r2SCAN run on Hf4CN3 (R-3m) finished: stiffness matrix element C11 = 504 GPa, stiffness matrix element C12 = 150 GPa, stiffness matrix element C13 = 163 GPa, stiffness matrix element C33 = 480 GPa, stiffness matrix element C44 = 200 GPa, stiffness matrix element C14 = -31.6 GPa
r2SCAN run on LaMnSi2 (P21/m) finished: La 5d partial density of states at the Fermi level per eV per La atom = 0.59, La 4f partial density of states at the Fermi level per eV per La atom = 0.083, Mn 3d partial density of states at the Fermi level per eV per Mn atom = 0.68, Si 3p partial density of states at the Fermi level per eV per Si atom = 0.16
r2SCAN run on CoRhIr6 (P4/mmm) finished: Bader volume averaged over Co sites = 9.3 Å³, Bader volume averaged over Rh sites = 12.5 Å³, Bader volume averaged over Ir sites = 14.8 Å³
r2SCAN run on Ti4CuC2 (Cmcm) finished: stiffness matrix element C11 = 344 GPa, stiffness matrix element C12 = 137 GPa, stiffness matrix element C13 = 95.7 GPa, stiffness matrix element C22 = 301 GPa, stiffness matrix element C23 = 114 GPa, stiffness matrix element C33 = 320 GPa
r2SCAN+rVV10 run on Sr2Ca2Sb2S (I4/mmm) finished: E_form = -1.6 eV/atom
r2SCAN+rVV10 run on CsCuAuBr6 (P1) finished: effective hole mass 6° away from the [01−1] direction = 3.4 m₀, hole effective mass at 5 degrees from the direction perpendicular to the bc plane = 6.9 m₀, effective hole mass 21° away from the [011] direction = 8.6 m₀
r2SCAN+rVV10 shifted to the HSE06 gap run on Sr4SbSe2Cl (I4/mmm) finished: calculated absorption onset relative to the band gap = 0.07 eV, direct absorption onset at α = 10 μm⁻¹ = 2.64 eV, absorption coefficient at 589 nm from direct transitions = 4.5 per μm, maximum theoretical PV efficiency for a 0.5-micrometer-thick absorber (direct absorption only) = 25.9 %
r2SCAN run on CrRh4Ir (Cmmm) finished: shortest Cr–Rh bond length = 2.66 Å, shortest Rh–Ir bond length = 2.66 Å